Calculations on Ge substituting for In (site 3 of 3) in In3GaSe4 (Cm) (1 in 12) with r²SCAN+rVV10 (remark: doubtful) yield a net spin moment of the cell of 0.111 μB and a largest spin moment on one atom of 0.022 μB. With BEEF-vdW, we obtain for a Cs-for-Rb substitution (Cs_Rb) in perovskite O3RbU (1 in 7) (remark: doubtful) a net spin moment of the cell of 5 μB and a largest spin moment on one atom of 1.134 μB. With WC, we obtain for a Sb-for-Se substitution (Sb_Se) in O3SeSr (Pnma) (25% Sb) (remark: doubtful) a net spin moment of the cell of 0.200 μB and a largest spin moment on one atom of 0.059 μB. Calculations on a N-for-O substitution (N_O) (site 4 of 5) in ordered Mg0.2Zn0.8O (R3m) (6.67% N) with DFT-PBEsol (remark: doubtful: the moment doesn't fit the electron count, so bands are partly filled on this k-mesh) yield a net spin moment of the cell of 0.750 μB and a largest spin moment on one atom of 0.243 μB. With DFT-r2SCAN, we obtain for a neutral Ge monovacancy (V_Ge) in a sheet of GeS (32-atom cell) a net spin moment of the cell of 2 μB and a largest spin moment on one atom of 0.217 μB. With DFT-r2SCAN, we obtain for a Hg-for-Al substitution (Hg_Al) (next to 2 As and 2 P) in Al3As4Ga4P3 (Cm) (1 in 6) (remark: doubtful) a net spin moment of the cell of 0.444 μB and a largest spin moment on one atom of 0.052 μB. With TASK, we obtain for a Mg-for-vanadium substitution (Mg_V) in alpha-O5V2 (Pmmn) (25% Mg) (remark: doubtful: the cells may differ in a second way, such as a distortion that only some of them made, so their differences needn't come from the stated change) a net spin moment of the cell of 1 μB and a largest spin moment on one atom of 0.467 μB. Calculations on Ni substituting for Zn in Cu2ZnSiS4 (Pmn21) (1 in 4) with DFT-r2SCAN yield a net spin moment of the cell of 2 μB and a largest spin moment on one atom of 1.288 μB. With r²SCAN+rVV10, we obtain for a Mo-for-Cu substitution (Mo_Cu) in delafossite CuGaO2 (25% Mo) a net spin moment of the cell of 4.984 μB. Calculations on Ge substituting for Al in Ca3Al3Si2NbO14 (P321) (1 in 6) with DFT-PBEsol yield a net spin moment of the cell of 1 μB and a largest spin moment on one atom of 0.174 μB. With DFT-r2SCAN, we obtain for a Na-for-Zr substitution (Na_Zr) in monoclinic O2Zr (P2_1/c) (1 in 8) a net spin moment of the cell of 3 μB and a largest spin moment on one atom of 0.801 μB. With DFT-PBEsol, we obtain for a Co-for-Nb substitution (Co_Nb) in cubic double perovskite AlNbO6Sr2 (1 in 4) a net spin moment of the cell of 2 μB and a largest spin moment on one atom of 1.247 μB. Calculations on a neutral Se monovacancy (V_Se) (site 1 of 4) in CrRbSe4Sn (Pm) (28-atom cell) with DFT-PBEsol yield a net spin moment of the cell of 10 μB and a largest spin moment on one atom of 2.767 μB. With DFT-PBEsol, we obtain for a Zn-for-Ni substitution (Zn_Ni) (site 1 of 3) in Al5CoCuNi3 (P4mm) (1 in 12) (remark: doubtful) a net spin moment of the cell of 1.587 μB. With DFT (LDA), we obtain for a Re-for-Sc substitution (Re_Sc) in hexagonal delafossite CuO2Sc (12.5% Re) a net spin moment of the cell of 2 μB and a largest spin moment on one atom of 1.006 μB. With DFT-PBEsol, we obtain for an I-for-Se substitution (I_Se) (site 3 of 3) in Se3SiTl2 (P-1) (5.56% I) (remark: doubtful) a net spin moment of the cell of 0.500 μB and a largest spin moment on one atom of 0.057 μB. With optB86b-vdW, we obtain for neutral Li on the Ca site (Li_Ca) (8-fold site) in Ca3Li4N6Si2 (C2/m) (30-atom cell) (remark: doubtful) a net spin moment of the cell of 0.362 μB and a largest spin moment on one atom of 0.026 μB. With AM05, we obtain for a Bi-for-Te substitution (Bi_Te) in AsInTeZn (R3m) (1 in 7) (remark: doubtful) a net spin moment of the cell of 0.221 μB and a largest spin moment on one atom of 0.059 μB. Calculations on N substituting for O (site 1 of 3) in MgO (Ibam) (1 in 24) with DFT (LDA) yield a net spin moment of the cell of 1 μB and a largest spin moment on one atom of 0.686 μB. With DFT-PBEsol, we obtain for Sc substituting for V in HfVO4 (C2/m) (1 in 6) a net spin moment of the cell of 4 μB and a largest spin moment on one atom of 0.662 μB. With DFT-r2SCAN, we obtain for Te substituting for Cu in 3R β-CuCNS (R3m) (1 in 8) a net spin moment of the cell of 1 μB. Calculations on a neutral Al monovacancy (V_Al) (site 3 of 3) in Al3As2Ga3P4 (P3m1) (48-atom cell) with SCAN (remark: doubtful: the moment doesn't fit the electron count, so bands are partly filled on this k-mesh) yield a net spin moment of the cell of 1.222 μB and a largest spin moment on one atom of 0.248 μB. With r²SCAN+D3(BJ)-ATM, we obtain for a Sb-for-vanadium substitution (Sb_V) in MgO3V (Cmcm) (1 in 6) a net spin moment of the cell of 4 μB and a largest spin moment on one atom of 0.798 μB. Calculations on P substituting for S (site 4 of 4) in PbZnS2 (P3m1) (1 in 16) with r²SCAN+D3(BJ) (remark: doubtful) yield a net spin moment of the cell of 0.222 μB and a largest spin moment on one atom of 0.029 μB. Calculations on a Ta-for-Sn substitution (Ta_Sn) in stannite-type Cu2HgSe4Sn (1 in 4) with AM05 (remark: doubtful) yield a net spin moment of the cell of 0.450 μB and a largest spin moment on one atom of 0.172 μB. Calculations on a neutral Ca monovacancy (V_Ca) in Al2Ca2Se5 (P-3m1) (36-atom cell) with DFT (LDA) yield a net spin moment of the cell of 0.000 μB and a largest spin moment on one atom of 0.000 μB. Calculations on a neutral Pt-on-Ni antisite (site 1 of 2) in PtNi6Ge (P-6m2) (24-atom cell) with DFT-PBEsol (remark: doubtful) yield a net spin moment of the cell of 4.29 μB. Calculations on a neutral Br monovacancy (V_Br) (3-fold site) in AuBr6K (P-1) (32-atom cell) with DFT-PBEsol yield a net spin moment of the cell of 1 μB and a largest spin moment on one atom of 0.296 μB. Calculations on neutral H in an interstitial position (H_i) in Cl6PbRbSb (P312) (27-atom cell) with PBEsol+D3(BJ) yield a net spin moment of the cell of 1 μB and a largest spin moment on one atom of 0.605 μB. Calculations on a Sb-for-Zn substitution (Sb_Zn) in I2O2Sr2Zn (C2/m) (1 in 6) with r²SCAN+D3(BJ)-ATM yield a net spin moment of the cell of 1 μB and a largest spin moment on one atom of 0.159 μB. Calculations on a neutral Ba monovacancy (V_Ba) (next to 2 Se and 4 Te) in ordered BaSe0.25Te0.75 (Cmmm) (32-atom cell) with DFT-PBEsol (remark: doubtful: the moment doesn't fit the electron count, so bands are partly filled on this k-mesh) yield a net spin moment of the cell of 1.044 μB and a largest spin moment on one atom of 0.221 μB. Calculations on Cu substituting for Mo (site 1 of 2) in beta-MgMoO4 (C2/m) (1 in 4) with WC yield a net spin moment of the cell of 3 μB and a largest spin moment on one atom of 0.588 μB.